Task: estimate the DFT (LDA) result for orthorhombic FeN₂ (space group Pnnm) (same cell size and shape as RuN₂).
Answer: magnetic moment 0.2 μB per atom

Task: estimate the DFT-r2SCAN result for tetragonal Ni₂PtCoFe₂ (space group P4mm) ((110) in-plane biaxial strain of -0.8%).
Answer: magnetic moment 1.6 μB per atom

Q: What does TASK give for trigonal Bi₂CeLi₃ (space group P3̄m1)?
A: The magnetic moment is 0.2 μB per atom.

Task: estimate the rVV10 result for Co3RhO8 (space group R-3m).
Answer: magnetic moment 0.2 μB per atom

Q: What does r2SCAN+rVV10 give for NiRe2O8 (space group P-3m1)?
A: The magnetic moment is 0.2 μB per atom.

Task: estimate the DFT (LDA) result for hexagonal InNi₃ (space group P6₃/mmc).
Answer: magnetic moment 0.1 μB per atom

Q: What does PBEsol+SOC give for tetragonal MnCuCaGe₂ (space group I4̄m2)?
A: The magnetic moment is 0.7 μB per atom.

Q: What does DFT-PBEsol give for VTi2S3Se3 (space group P3m1)?
A: The magnetic moment is 0.1 μB per atom.

Task: estimate the PBEsol+U+SOC result for tetragonal RuCeAsO (space group P4/nmm).
Answer: magnetic moment 0.2 μB per atom

Task: estimate the DFT (LDA) result for cubic Fe₂SrBaO₆ (space group Fm3̄m).
Answer: magnetic moment 0.7 μB per atom

Q: What does mBJ give for rhombohedral RuLaBa₂O₆ (space group R3̄) (remark: not the ground state)?
A: The magnetic moment is 0.3 μB per atom.

Task: estimate the DFT-PBEsol result for tetragonal Pd₅IrAs (space group P4/mmm).
Answer: magnetic moment 0.2 μB per atom

Q: What does SCAN+rVV10 give for cubic Ir₃Cr (space group Pm3̄m)?
A: The magnetic moment is 0.3 μB per atom.

Task: estimate the DFT-HSE06 result for triclinic HgMn₃Te₄ (space group P1) (uniaxially strained by +3% along [010], zero transverse strain).
Answer: magnetic moment 0.0 μB per atom

Q: What does DFT-PBEsol give for Y2VPt3 (space group R-3m)?
A: The magnetic moment is 0.1 μB per atom.

Task: estimate the DFT-r2SCAN result for hexagonal FeGe (space group P6/mmm) (-2.4% uniaxial strain along [1-100]).
Answer: magnetic moment 1.1 μB per atom
As measured, unstrained FeGe (B20, P213) has a saturation moment per atom of 0.5 μB (bulk, field-saturated helimagnet).